Computed values

Compound & Symmetry & Case & Method & Remark & Energy of substitution [eV] \\
\hline
Ir7Sc4Ge6 & No. 229 & Ti_Sc, site fraction 1/8 & r2SCAN-L & doubtful: it includes the strain energy of another functional's geometry & 1.23 \\
Al3Pd4Y & No. 166 & Ga_Al (7-fold site), site fraction 1/12 & PET-MAD-S 1.6 (machine-learned potential) & - & 0.33 \\
Sn3Cu10 & No. 176 & Cd_Sn, site fraction 1/6 & HSE & doubtful: it includes the strain energy of another functional's geometry & 0.07 \\
Ba2SiS4 (barium thiosilicate) & No. 40 & Al_Si, site fraction 1/4 & GGA-PBEsol & - & 0.90 \\
Fe8TiY3 & No. 8 & Ni_Fe (site 2 of 4), site fraction 1/24 & r²SCAN & doubtful & -0.80 \\
Sn2GeS2Se4 & No. 12 & Bi_Sn, site fraction 1/6 & DFT-LDA & doubtful: it includes the strain energy of another functional's geometry & 1.10 \\
CrLiRbO4 & No. 173 & Hg_Li, site fraction 1/6 & r2SCAN+rVV10 & - & 4.73 \\
Ni6RhFe & No. 123 & Co_Fe, site fraction 1/4 & SevenNet-0 (machine-learned potential) & - & 0.34 \\
Al2Co4NbTi & No. 115 & Zr_Nb, site fraction 1/4 & r2SCAN+rVV10 & - & -0.30 \\
Pt2LaMg2 & No. 10 & Sn_Mg, site fraction 1/12 & HSE & doubtful: it includes the strain energy of another functional's geometry & -0.07 \\
PbCdRb2 & No. 63 & Bi_Pb, site fraction 1/8 & r2SCAN+rVV10 & doubtful & -0.54 \\
HgMgSi2As4 & No. 82 & Sn_As, site fraction 1/20 & HSE & doubtful: it includes the strain energy of another functional's geometry & 1.87 \\
ferroelectric LN & - & Si_Li, site fraction 1/8 & GGA-PBEsol & doubtful & 2.28 \\
Mg2SnSiAs4 & I-4 & Ca substituting for Mg (site 2 of 2), 1 in 10 & r2SCAN+D3(BJ)-ATM & - & -0.56 \\
Ba2GeSe4 & No. 11 & Sn_Ge, site fraction 1/4 & GGA-PBEsol & - & 0.10 \\
Al4Ga3CuBa2 & No. 21 & Si_Ga (5-fold site), site fraction 1/9 & r2SCAN+SOC & doubtful: it includes the strain energy of another functional's geometry & 0.26 \\